Computed values

HSE12 gives La4SbAs2Te (P2/m) a density of states within about 0.2 eV of the Fermi energy of 0.248 states/eV per atom.
DFT (r2SCAN) predicts that Ni1 Si2 Ti1 (Pmn2$_{1}$, orthorhombic) has a density of states within about 0.2 eV of the Fermi energy of 0.346 states/eV per atom.
DFT (r2SCAN) predicts that Sn3CdS4 (Pm-3m) (-1.6% biaxial strain in the (001) plane) has a density of states within about 0.2 eV of the Fermi energy of 0.130 states/eV per atom, a strain energy E$_{s}$ of 6.494 meV atom⁻¹ and an average in-plane stress (tensile positive) of -2.716 GPa.
hybrid DFT (HSE06) gives MgZnSe2 (R3m) an average electron effective mass of 0.16 mₑ.